Simulation summary

PdPtSi [#6]
functional: SevenNet-l3i5 (machine-learned potential)
formation energy: -0.7 eV/atom

Ir4TaScLi2 [#166]
functional: GGA-PBEsol
remark: doubtful: it includes the strain energy of another functional's geometry
formation energy: -0.5 eV/atom

PbPS3, sheet
functional: GGA-PBEsol
formation energy: -0.4 eV/atom

NbHfC2 [#123]
functional: GGA-PBE
formation energy: -0.8 eV/atom

AlLa2As3 [#187]
functional: GGA-PBE
formation energy: -0.9 eV/atom

RuHfSi2 [#51]
functional: SevenNet-l3i5 (machine-learned potential)
formation energy: -0.5 eV/atom

TiZrCa2O6 [#87]
functional: r²SCAN
remark: doubtful: it includes the strain energy of another functional's geometry
formation energy: -3.5 eV/atom

SnZnSc2O6 [#187]
functional: GGA-PBEsol
formation energy: -2.4 eV/atom

Ni2MnSi [#225]
functional: SevenNet-l3i5 (machine-learned potential)
formation energy: -0.4 eV/atom

Cu2NF [#115]
functional: GGA-PBE
formation energy: -0.2 eV/atom

CaSbO3 [#221]
functional: r²SCAN
formation energy: -1.9 eV/atom

GaInNAs [#156]
functional: PW91
remark: doubtful: it includes the strain energy of another functional's geometry
formation energy: 0.0 eV/atom

Si3C2Ge [#156]
functional: DFT-LDA
remark: doubtful: it includes the strain energy of another functional's geometry
formation energy: 0.2 eV/atom

WSnSe4 [#10]
functional: PET-OMat-S (machine-learned potential)
remark: doubtful: it includes the strain energy of another functional's geometry
formation energy: -0.3 eV/atom

Sn2PbBaO6 [#123]
functional: GGA-PBEsol
formation energy: -1.9 eV/atom

Ti2BiKO6 [#25]
functional: SevenNet-l3i5 (machine-learned potential)
remark: doubtful: it relaxed to a cell whose proportions differ from the given one's by over 8%
formation energy: -2.5 eV/atom

Mo2S3Se [#11]
functional: rev-vdW-DF2
formation energy: -0.9 eV/atom

ReNb2WS8 [#25]
functional: rev-vdW-DF2
formation energy: -1.1 eV/atom

In5PAs4 [#119]
functional: GGA-PBEsol
remark: doubtful: it includes the strain energy of another functional's geometry
formation energy: -0.2 eV/atom

Mg2Ag3In3 [P-6m2]
functional: BLYP
formation energy: -0.1 eV/atom

Zr2SrBaO6 [#38]
functional: DFT-LDA
remark: doubtful: it includes the strain energy of another functional's geometry
formation energy: -3.8 eV/atom

PtRu3 [#25]
functional: GGA-PBE
formation energy: 0.1 eV/atom

VNb2Hf2C5 [#160]
functional: GGA-PBEsol
formation energy: -0.7 eV/atom

GeS2 [#205]
functional: PET-OMAD-S (machine-learned potential)
remark: doubtful: it includes the strain energy of another functional's geometry
formation energy: 0.0 eV/atom
measured: GeS2 (phase not stated): formation enthalpy = -125.4 kJ/mol (298 K)